Computed values

With r2SCAN, we obtain for a dilute V solute in Ni2Ge [Pnma] (remark: it replaces Ni; with a chemical potential of -0.19 eV for the replaced atom) an E$_{sol}$ relative to the pure solute element of -0.03 eV.

With r2SCAN, we obtain for dilute zirconium on the manganese site in ζ-dimanganese nitride (remark: with a chemical potential of -0.04 eV for the replaced atom) an E$_{sol}$ relative to the pure solute element of -0.94 eV.

With r2SCAN, we obtain for Pd in dilute solid solution in YAg$_2$Si$_2$ [I4/mmm, No. 139] (remark: it replaces Ag; with a chemical potential of -0.08 eV for the replaced atom) an E$_{sol}$ relative to the pure solute element of -1.52 eV.

With r2SCAN, we obtain for a dilute Ag solute in Cr [Im-3m] (remark: it replaces Cr) an E$_{sol}$ relative to the pure solute element of 1.80 eV, a solution energy at the solubility limit of 1.80 eV, a volume change of 11.3 Å³ per solute atom and an impurity magnetic moment of 0.2 Bohr magnetons.